We ran DFT-r2SCAN on O vacancy near the amorphous HfO2/amorphous InGaZn4O7 interface (2.9 Å into the amorphous InGaZn4O7 from interface 2, total charge +1, reaction: H in the O vacancy → the vacancy + H on a nearby anion) (remark: one path at one site in one model; an end point may not be fully relaxed; may include a change elsewhere in the stack; more than one step, with one saddle converged; not checked against measurements) and found that its energy barrier from the initial state to the transition state is 0.93 eV and its energy of the transition state relative to the final state is 0.64 eV.
When an N dangling bond (back-bonded to two Si) near the nitrided SiO2/Si(110) interface (0.3 Å into the amorphous SiO2 from interface 2, total charge 0, reaction: N• + H2 → N-H + H) is calculated with HISS (remark: one path at one site in one model; the released atom ends up bonded, not free; not checked against measurements), the energy barrier from the initial state to the transition state is 0.54 eV, the energy of the transition state relative to the final state is 1.68 eV and the energy of reaction (final minus initial state) is -1.13 eV.
When nitrogen vacancy (V_N) in the vicinity of the Si2N2O/Si(001) interface (1.4 Å into the amorphous Si2N2O from interface 1, total charge +2, reaction: H in the N vacancy → the vacancy + H on a nearby anion) is calculated with DFT-r2SCAN (remark: one path at one site in one model; not checked against measurements), the energy barrier from the initial state to the transition state is 1.46 eV.
We ran HISS on a Si dangling bond (backed by three N) near the interface of Si3N4 on the polar faces of GaN (1.0 Å into the amorphous Si3N4 from interface 2, the N face, (000-1), of GaN against Si3N4, total charge 0, reaction: Si• + H2O → Si-OH + H) (remark: one path at one site in one model; the released atom ends up bonded, not free; not checked against measurements) and found that its energy barrier from the initial state to the transition state is 0.55 eV.
When an O vacancy near the interface of La-doped HfO2/SiO2 on Si(001) (4.8 Å into the amorphous HfO2 from interface 2, the first interface of SiO2 with HfO2, total charge +1, reaction: H in the O vacancy → the vacancy + H on a nearby anion) is calculated with HISS (remark: one path at one site in one model; not checked against measurements), the energy barrier from the initial state to the transition state is 3.03 eV.
When a Ga dangling bond (backed by three N) near the interface of Si3N4 on the polar faces of Al0.25Ga0.75N (0.6 Å into the Al0.25Ga0.75N from interface 1, the metal face, (0001), of Al0.25Ga0.75N against Si3N4, total charge 0, reaction: among the atoms of Ga• + HF, a step that breaks Al-H and N-H and forms H-H) is calculated with r2SCAN+rVV10 (remark: one path at one site in one model; a more direct path may be much lower; a carrier stays in the bands, so the reacting atoms have another charge; not checked against measurements), the energy barrier from the initial state to the transition state is 0.94 eV and the energy of the transition state relative to the final state is 0.05 eV.
We ran DFT-HSE06 on an As• defect bonded to one each of Al, Ga and In near the Al2O3/In0.5Ga0.5As(001) (As-terminated) interface (1.1 Å into the In0.5Ga0.5As from interface 1, the upper As-terminated (001) face of In0.5Ga0.5As against Al2O3, total charge 0, reaction: among the atoms of As• + H2O, a step that breaks O-H and forms As-H) (remark: one path at one site in one model; a more direct path may be much lower; may include a change elsewhere in the stack; not checked against measurements) and found that its energy barrier from the initial state to the transition state is 0.47 eV.
When intact Si–Si bond close to the Si4O5N2/Si(001) interface (1.0 Å into the Si from interface 1, total charge 0, reaction: Si-Si + H2 → Si-H + H-Si) is calculated with DFT-HSE06 (remark: one path at one site in one model; not checked against measurements), the energy barrier from the initial state to the transition state is 2.21 eV, the energy of the transition state relative to the final state is 1.73 eV and the energy of reaction (final minus initial state) is 0.48 eV.
We ran DFT-r2SCAN on a regular O atom near the interface of amorphous SiO2 on amorphous InGaZnO4 (2.2 Å into the amorphous InGaZnO4 from interface 2, total charge +1, reaction: O-H → H on another O, sought towards the channel's middle) (remark: one path at one site in one model; not checked against measurements) and found that its energy barrier from the initial state to the transition state is 0.65 eV.
We ran DFT-r2SCAN on regular O atom near the a-Al2O3/a-In3GaZn2O8 interface (2.3 Å into the amorphous In3GaZn2O8 from interface 1, total charge +1, reaction: O-H → H on another O, sought towards the channel's middle) (remark: one path at one site in one model; the reactants have a lower arrangement; not checked against measurements) and found that its energy barrier from the initial state to the transition state is 0.09 eV and its energy of reaction (final minus initial state) is -0.90 eV.
We ran RPBE on regular network Al-O bond near the interface of a-InGa3Zn2O8 with an a-Al2O3 overlayer (0.8 Å into the amorphous Al2O3 from interface 2, total charge 0, reaction: Al-O + H2 → Al-H + H-O) (remark: one path at one site in one model; not checked against measurements) and found that its energy barrier from the initial state to the transition state is 0.25 eV, its energy of the transition state relative to the final state is 0.07 eV and its energy of reaction (final minus initial state) is 0.18 eV.
We ran DFT-HSE06 on a regular Si-O bond near the interface of SiO2 on the polar faces of 4H-SiC (0.1 Å into the amorphous SiO2 from interface 1, the Si face, (0001), of 4H-SiC against SiO2, total charge 0, reaction: Si-O + H2 → Si-H + H-O) (remark: one path at one site in one model; the reactants have a lower arrangement; not checked against measurements) and found that its energy barrier from the initial state to the transition state is 1.25 eV and its energy of reaction (final minus initial state) is 0.47 eV.
When O vacancy near the amorphous HfO2/amorphous SiO2 interface (0.8 Å into the amorphous SiO2 from interface 1, total charge +1, reaction: H in the O vacancy → the vacancy + H on a nearby anion) is calculated with DFT-r2SCAN (remark: one path at one site in one model; not checked against measurements), the energy barrier from the initial state to the transition state is 1.16 eV, the energy of the transition state relative to the final state is 1.68 eV and the energy of reaction (final minus initial state) is -0.52 eV.
When O vacancy near the amorphous ZrO2/amorphous Al2O3 interface (0.1 Å into the amorphous Al2O3 from interface 1, total charge +1, reaction: H in the O vacancy → the vacancy + H on a nearby anion) is calculated with DFT-r2SCAN (remark: one path at one site in one model; not checked against measurements), the energy barrier from the initial state to the transition state is 2.24 eV, the energy of the transition state relative to the final state is 0.06 eV and the energy of reaction (final minus initial state) is 2.18 eV.
When V_N near the Al2O3/GaN(0001) interface (6.2 Å into the GaN from interface 2, the N face, (000-1), of GaN against Al2O3, total charge +2, reaction: H in the N vacancy → the vacancy + H on a nearby anion) is calculated with DFT-r2SCAN (remark: one path at one site in one model; not checked against measurements), the energy barrier from the initial state to the transition state is 2.23 eV.
When V_N near the Al2O3/Al0.25Ga0.75N(0001) interface (6.1 Å into the Al0.25Ga0.75N from interface 2, the N face, (000-1), of Al0.25Ga0.75N against Al2O3, total charge +2, reaction: H in the N vacancy → the vacancy + H on a nearby anion) is calculated with DFT-HSE06 (remark: one path at one site in one model; not checked against measurements), the energy barrier from the initial state to the transition state is 2.27 eV.
When a Ge dangling bond (backed by three Ge) near the interface of SiO2 on Ge(001) (0.7 Å into the Ge from interface 1, total charge +1, reaction: Ge-H + H on an anion → bare Ge + H2) is calculated with DFT-HSE06 (remark: one path at one site in one model; the reactants have a lower arrangement; not checked against measurements), the energy barrier from the initial state to the transition state is 0.64 eV and the energy of reaction (final minus initial state) is 0.33 eV.
We ran HISS on a twofold-coordinated N with a dangling bond (bonded to two Si) near the Si3N4/Si(001) interface (1.6 Å into the amorphous Si3N4 from interface 1, total charge +1, reaction: N-H + H in a bond of the channel → bare N + H2) (remark: one path at one site in one model; not checked against measurements) and found that its energy barrier from the initial state to the transition state is 2.75 eV.
We ran r2SCAN+rVV10 on a Si dangling bond (backed by two Si and one Ge, a centre of the Pb family) near the interface of SiO2 on Si0.75Ge0.25(001) coherently strained to Si (0.9 Å into the Si0.75Ge0.25 from interface 1, total charge 0, reaction: Si-H + HF → Si-F + H2) (remark: one path at one site in one model; not checked against measurements) and found that its energy barrier from the initial state to the transition state is 1.52 eV.
When a regular Si-O bond near the interface of SiO2 on Si0.5Ge0.5(001) strained to Si (0.6 Å into the Si0.5Ge0.5 from interface 1, total charge 0, reaction: Si-O + H2 → Si-H + H-O) is calculated with RPBE (remark: one path at one site in one model; the reactants have a lower arrangement; not checked against measurements), the energy barrier from the initial state to the transition state is 2.20 eV and the energy of reaction (final minus initial state) is 1.58 eV.
We ran DFT-r2SCAN on a dangling bond of C3≡Si• type near the Al2O3/4H-SiC(0001) interface (0.8 Å into the 4H-SiC from interface 1, the Si face, (0001), of 4H-SiC against Al2O3, total charge 0, reaction: Si• + H2O → Si-OH + H) (remark: one path at one site in one model; an end point may not be fully relaxed; more than one step, with one saddle converged; not checked against measurements) and found that its energy barrier from the initial state to the transition state is 0.26 eV.
We ran r2SCAN+rVV10 on three-coordinated Ge defect (2 × Ge, 1 × O neighbors) near the interface of Ge(001) with HfO2 (0.4 Å into the Ge from interface 2, the lower (001) face of Ge against HfO2, total charge 0, reaction: Ge• + H2 → Ge-H + H) (remark: one path at one site in one model; the released atom ends up bonded, not free; the start is hardly a minimum; more than one step, with one saddle converged; not checked against measurements) and found that its energy barrier from the initial state to the transition state is 0.02 eV.
We ran DFT-HSE06 on a Si dangling bond (backed by two Si and one O) near the interface of Hf0.5Zr0.5O2/SiO2 on Si(001) (0.5 Å into the Si from interface 4, the lower (001) face of Si against SiO2, total charge 0, reaction: Si• + H2 → Si-H + H) (remark: one path at one site in one model; the released atom ends up bonded, not free; this method missed its lab check) and found that its energy barrier from the initial state to the transition state is 1.03 eV, its energy of the transition state relative to the final state is 1.42 eV and its energy of reaction (final minus initial state) is -0.38 eV.
When regular O atom near the a-HfO2/a-InGaZnO4 interface (0.1 Å into the amorphous InGaZnO4 from interface 2, total charge +1, reaction: O-H → H on another O, sought towards the channel's middle) is calculated with HISS (remark: one path at one site in one model; not checked against measurements), the energy barrier from the initial state to the transition state is 0.90 eV, the energy of the transition state relative to the final state is 1.02 eV and the energy of reaction (final minus initial state) is -0.12 eV.
We ran HISS on O vacancy near the amorphous HfO2/amorphous InGa3Zn2O8 interface (2.6 Å into the amorphous InGa3Zn2O8 from interface 2, total charge +1, reaction: H in the O vacancy → the vacancy + H on a nearby anion) (remark: one path at one site in one model; not checked against measurements) and found that its energy barrier from the initial state to the transition state is 1.70 eV.
We ran r2SCAN+rVV10 on a regular Ge-Ge bond near the interface of nitrided GeO2 on Ge(001) (1.1 Å into the Ge from interface 2, total charge 0, reaction: among the atoms of Ge-Ge + H2O, a step that breaks Ge-Ge and O-H and forms Ge-H and Ge-H) (remark: one path at one site in one model; a more direct path may be much lower; not checked against measurements) and found that its energy barrier from the initial state to the transition state is 2.08 eV and its energy of the transition state relative to the final state is 1.16 eV.
When an O-vacancy center near the dielectric/semiconductor interface of HfO2/SiO2/s-Si0.75Ge0.25(001) (strained to Si) (1.2 Å into the amorphous SiO2 from interface 1, the upper (001) face of Si0.75Ge0.25 against SiO2, total charge 0, reaction: Si-Si + H2 → Si-H + H-Si) is calculated with DFT-r2SCAN (remark: one path at one site in one model; not checked against measurements), the energy barrier from the initial state to the transition state is 2.07 eV, the energy of the transition state relative to the final state is 3.17 eV and the energy of reaction (final minus initial state) is -1.09 eV.
When regular O atom near the a-HfO2/a-In3GaZn2O8 interface (3.9 Å into the amorphous In3GaZn2O8 from interface 2, total charge +1, reaction: O-H → H on another O, sought towards the channel's middle) is calculated with DFT-HSE06 (remark: one path at one site in one model; not checked against measurements), the energy barrier from the initial state to the transition state is 0.22 eV.